Calculated properties

Crystal & Case & Functional & Remark & Result \\
\hline
C4* (star) → CCC* + C* on Ru(0001) & star-C4: three bare carbon atoms around a fourth & optB88-vdW//rev-vdW-DF2 & not checked against measurements & reaction energy with each species adsorbed separately -0.68 eV \\
HfO2 (amorphous, 6.7 surface F per nm²) & inhibitor layer of aniline (bound by aniline → aniline*), 1.19 nm² supercell & ωB97M-V//r²SCAN+rVV10 & r2SCAN+rVV10 missed its lab check on layers' densities and losses; one patch of a glass that a learned potential made; the slab has a lower form & saturation coverage, until sites run out or further molecules gain over 0.5 eV less than the first 3.3 molecules per nm² \\